First-principles data

Calculations on the reaction CCHCHCC* → CHCC* + CHC* on Mo(111) with RPBE//rev-vdW-DF2 (remark: a much lower path may exist) yield an activation energy (Ea) relative to the adsorbed reactant state of 1.32 eV.
With r²SCAN on r²SCAN+rVV10 geometries, we obtain for a surface Ga atom (bonded to 5 O; 4.4 Å below the adsorbate-free surface's top heavy atom) beside intact adsorbed Si2Cl6 on amorphous InGaZnO4 with a surface OH density of 6.9 nm⁻² (coverage 0.86 × 10¹⁴ cm⁻²) (remark: one small patch, and a learned potential made the glass; the surface is metastable, as it has a lower form; at best metastable, as a reacted form is lower; a bond of the surface opens) a Q_Bader of Ga (ground state) of 1.92 e and a Bader charge of Ga with the core hole (hole charge included) of 2.31 e.